Calculations on Y2ZnAl intermetallic (Amm2) with optPBE-vdW yield a density of states within about 0.4 eV of the Fermi level of 1.036 states/eV per atom.